Task: estimate the DFT-PBEsol result for monoclinic (P21/c) HfO2 with Er on 6.25% of the cation sites and compensating vacancies on 1.56% of the O sites (clamped to the polar phase's (111) plane at +2% biaxial strain, in its own lowest orientation, one quasi-random Hf30Er2O63 cell) (remark: not checked against measurements).
Answer: shortest lattice parameter of the pseudocubic cell 4.957 angstrom, second-longest pseudocubic lattice parameter 5.116 angstrom and longest pseudocubic lattice parameter 5.307 angstrom

Task: estimate the r2SCAN+rVV10//rev-vdW-DF2 result for the surface reaction Si3H8* → SiH3SiH2SiH2* + H* on the Ni-terminated δ-Ni2Si(100) surface (axes b < a < c) (remark: the same calculation in rev-vdW-DF2 missed its lab check; the barrier may be too low, as DFT didn't follow the whole path; it probably has a faster way to split).
Answer: saddle-point energy with respect to the gaseous reactant -3.92 eV

Q: What does r2SCAN-D4//ωB97X-D3(BJ) give for the gas-phase ion-pair formation e⁻ + InH2(SMe) → InH(SMe)⁺ + H⁻ + e⁻ (remark: not checked against measurements)?
A: The thermochemical threshold E_th(0 K) is 8.97 eV.

Task: estimate the rev-vdW-DF2//r2SCAN+rVV10 result for the reaction Hf(NEtMe)4 → Hf(NEtMe)3* + NEtMe* (Hf(NEtMe)4 = tetrakis(ethylmethylamido)hafnium) at a full inhibitor layer of butanethiol (bound by BuSH → C4H9S* + ½ H2; 5.7 per nm²), less one molecule per cell, on bare Ru(0001) slab (supercell area of 1.57 nm²) (remark: not checked against measurements; from a constrained structure, not a true saddle).
Answer: apparent barrier (transition state vs. separated reactants) 5.01 eV, transition-state energy relative to the adsorbed state 5.64 eV and transition-state energy difference between the inhibited and uninhibited surfaces (inhibited − uninhibited, each at its best site) 7.32 eV

Task: estimate the DFT-PBEsol result for O at the coincidence-site interface formed by Ru(0001) and WC-structure TaN(0001) with N termination (1 solute per 1.01 nm², 16:13 surface unit cell match, twist angle 13.9°, TaN strain 2.2% and 2.2%) (remark: not checked against measurements; an idealized interface, with no sites tried inside the TaN).
Answer: solute binding energy at the most stable site relative to an interstitial site in bulk Ru, negative if bound -2.07 eV

Q: What does ωB97M-V//ωB97X-D3(BJ) give for the breakup of the free negative ion C3F6⁻ into CF3CFCF⁻ and F fragments (parent molecule: hexafluoropropene) (remark: not checked against measurements)?
A: The energy change on dissociation at 0 K is 2.92 eV.

Q: What does r2SCAN-D4/SMD//B3LYP-D4 give for the splitting of the Ge-Ge bond by HF under aqueous conditions in the GeH2(GeH3)-GeH3 cluster representing germanium (microsolvated by 3 additional H2O, c(etchant) = 1 mol/L, direct path without an adduct) (remark: this method missed its lab check; ωB97M-V's barriers for Ge and SiGe are far above those from measured etch rates)?
A: The Gibbs free energy barrier at 25 °C (largest rise from the reactants or any preceding minimum) is 153.8 kJ/mol and the per-bond log10 TST rate (rate in s⁻¹) for 1 M etchant at T = 25 °C is -14.2.

Task: estimate the LC-ωPBE-D3(BJ)/SMD//B3LYP-D4 result for the aqueous reaction HF + H4O7Si4 (SMILES O[Si]12O[SiH]3O[SiH](O[SiH](O3)O1)O2) → H5FO7Si4 (SMILES O[SiH]1O[SiH]2O[SiH](O1)O[Si](O)(F)O2) (1 molar in pure water, molecules treated as undissociated, explicit solvent omitted) (remark: checked against only a few measurements; the continuum hydrates HF too weakly).
Answer: reaction free energy at 25 °C -74.6 kJ/mol

Q: What does rev-vdW-DF2 give for (CH3)2NNH2 adsorbed on the W(110) surface (remark: this method missed its lab check on binding energies)?
A: The free energy of adsorption with harmonic vibrational contributions at 200 °C and 10 Pa is -0.49 eV, the free energy of adsorption with harmonic vibrational contributions at 300 °C and 10 Pa is -0.21 eV and the free energy of adsorption with harmonic vibrational contributions at 400 °C and 10 Pa is 0.06 eV.

Q: What does BEEF-vdW on rescaled rev-vdW-DF2 geometries give for migration of the C atom deeper into NiSi2 at its Si-terminated (111) surface (2.0 × 10¹⁴ C atoms/cm², from the preferred adsorption site to the preferred site up to 2.58 Å below the surface) (remark: not checked against measurements)?
A: The overall classical barrier height (ZPE excluded) is 0.86 eV.

Q: What does r2SCAN-D4/SMD//B3LYP-D4 give for the cleavage of the Si–N bond of the silicon nitride cluster model SiF3-NH2 by H3PO4 in aqueous solution (3 additional explicit water molecules, 1 M etchant, associative mechanism) (remark: this method missed its lab check)?
A: The product-complex free energy at 25 °C, referenced to the free reactants is -80.7 kJ/mol.

Q: What does r2SCAN+rVV10//rev-vdW-DF2 give for loss of the last ligand from Al(N(CH3)3)* to form Al* and N(CH3)3* on Ni(111) (remark: the same calculation in rev-vdW-DF2 missed its lab check)?
A: The activation energy from the adsorbed reactant is 1.04 eV.

Q: What does transition-state theory with Eckart tunneling on ωB97M-V//ωB97X-D3(BJ) give for the gas-phase reaction MoOCl4 + HOSiH2OSiH2OH → MoO(OSiH2OSiH2OH)Cl3 + HCl (second reactant: a molecular model of a pair of neighbouring silanols; surface modeled: silica) (remark: not checked against measurements; a proton relay through the neighboring OH wasn't searched, and can be far lower)?
A: The common logarithm of the limiting high-pressure reaction probability per collision at 100 °C is -7.1, the common logarithm of the limiting high-pressure reaction probability per collision at 200 °C is -7.0, the common logarithm of the limiting high-pressure reaction probability per collision at 300 °C is -6.9 and the common logarithm of the limiting high-pressure reaction probability per collision at 400 °C is -6.9.

Task: estimate the harmonic transition-state theory on r2SCAN+rVV10//rev-vdW-DF2 result for the reaction Mo((CH3)3CN)(NH2)* → Mo((CH3)3CN)(NH)* + H* on Mo/N-terminated β-Mo2N(001) (remark: the same calculation in rev-vdW-DF2 missed its lab check on barriers; the program warned about an electronic state).
Answer: lg(k_fwd/s⁻¹) at 200 °C 1.9, lg(k_fwd/s⁻¹) at 300 °C 3.9, lg(k_fwd/s⁻¹) at 400 °C 5.3 and log10 of the site-normalized backward rate constant in s⁻¹ at unit coverages, 300 °C 2.2

Q: What does scalar-relativistic r2SCAN give for the O + La system (two neutral atoms in free space) (ΔE = E_pair − ΣE_atom, lowest electronic state identified) (remark: not checked against measurements)?
A: The potential energy of interaction with the atoms 0.2 Å apart is 8122.8 eV, the potential energy of interaction with the atoms 0.25 Å apart is 4988.8 eV, the potential energy of interaction with the atoms 0.3 Å apart is 3292.6 eV, the potential energy of interaction with the atoms 0.4 Å apart is 1627.6 eV, the potential energy of interaction with the atoms 0.45 Å apart is 1173.0 eV and the potential energy of interaction with the atoms 0.5 Å apart is 859.8 eV.

Task: estimate the DFT-PBEsol result for perovskite BaZrO3 ((001) film at -1% biaxial strain, space group I4/mcm, pseudocubic axes a ≤ b) (remark: the same calculation in r2SCAN+rVV10 missed its lab check; r2SCAN+rVV10 missed a lab check of how strain shifts anatase's soft mode).
Answer: frequency of the a-polarised soft phonon 116 cm^-1, soft-mode frequency along the b axis 116 cm^-1, frequency of the soft mode polarized along c 123 cm^-1, fraction of the a-axis ionic permittivity due to the soft mode 0.46, relative weight of the soft mode in the phonon part of the permittivity (E ∥ b) 0.46 and proportion of the ionic dielectric response along c arising from the soft phonon 0.50

Q: What does ωB97M-V/SMD//B3LYP-D4 give for the second transition state in the aqueous cleavage of the Si-Si bond of SiH2(OH)-Si(SiH3)3 (a cluster model of silicon) by OH⁻ (3 further explicit waters, etchant at 1 mol/L, associative path; at this point: Si-Si breaks)?
A: The Wiberg bond index (WBI) for the Si-Si bond to the departing group is 0.53, the IAO net charge q(Si) of the central atom is 1.17 e and the IAO partial charge of the leaving silicon atom is -0.35 e.

Q: What does r2SCAN+rVV10 give for one Ta atom on a perfect InSe monolayer without a substrate (remark: this method missed its lab check; the atom pulls one of the sheet's from its place)?
A: The energy of the transition state for crossing the sheet, with the free atom as zero is -3.42 eV and the energy relative to bulk Ta at the transition state for passing through is 4.88 eV.

Q: What does BEEF-vdW on rescaled rev-vdW-DF2 geometries give for Al/Sc-terminated Al3Sc(111) with one Al atom 4.9 Å below the surface replaced by F (structural relaxation displaces fluorine from the site) (remark: the same calculation in rev-vdW-DF2 missed its lab check on pure metals)?
A: The substitution energy of F for Al (F referenced to gas-phase HF minus ½ H2, Al to solid Al) is 1.04 eV.

Q: What does optB88-vdW//rev-vdW-DF2 give for AlCl adsorbed on the O-precovered (10.7 nm⁻²), Al/Ni-terminated NiAl(110) surface (A = 0.94 nm²) (remark: the same calculation in rev-vdW-DF2 missed its lab check on clean surfaces)?
A: The adsorption energy, with more negative values meaning stronger binding is -3.77 eV and the shift in adsorption energy vs. the clean surface (positive if weaker) is -1.51 eV.

Q: What does HSE06 ΔSCF on r2SCAN+rVV10 geometries give for a C atom (bonded to 3 C) of gaseous 1-ethylcyclopentadiene (EtCpH) (single molecule in vacuum)?
A: The C 1s CEBE (vs. vacuum, calibrated to one measured line) is 289.99 eV and the XPS chemical shift of C 1s vs. C bonded to 4 H in CH4(g) is -0.85 eV.

Task: estimate the PBE0-D4//rev-vdW-DF2 result for solid C16H48SSi8 (SMILES C[Si](C)(C)[Si]1([Si](C)(C)C)S[Si]([Si](C)(C)C)([Si](C)(C)C)[Si](C)(C)[Si]1(C)C) (molecular crystal, space group P2/c, Z = 2 in the primitive cell) (remark: the same calculation in rev-vdW-DF2 missed its lab check on differences between like compounds).
Answer: static sublimation energy without vibrational contributions 115.4 kJ/mol, subl. enthalpy (298 K, ΔE_static − 2RT approximation) 110.4 kJ/mol and D4 dispersion correction to the static sublimation energy 141.7 kJ/mol

Q: What does ωB97M-V/SMD//B3LYP-D4 give for the second transition state in the aqueous cleavage of the Ga-P bond of GaCl2(H2O)-PH2 (a cluster model of GaP) by acid hydrolysis with H3O⁺ (3 further explicit waters, etchant at 1 mol/L, hydrolysis; at this point: Ga-P breaks)?
A: The Wiberg bond order between the central Ga and the leaving P is 0.23, the IAO net charge q(Ga) of the central atom is 1.01 e and the IAO partial charge of the leaving phosphorus atom is 0.12 e.

Task: estimate the transition-state theory with Eckart tunneling on r2SCAN-D4//ωB97X-D3(BJ) result for the exchange reaction TiI4(g) + SiH(CH3)3(g) → TiHI3(g) + SiI(CH3)3(g) (remark: not checked against measurements).
Answer: log10 of the high-pressure-limit rate constant (cm³ molecule⁻¹ s⁻¹) at 100 °C -28.3, log10 of the high-pressure-limit rate constant (cm³ molecule⁻¹ s⁻¹) at 200 °C -25.4, log10 of the high-pressure-limit rate constant (cm³ molecule⁻¹ s⁻¹) at 300 °C -23.5 and log10 of the high-pressure-limit rate constant (cm³ molecule⁻¹ s⁻¹) at 400 °C -22.2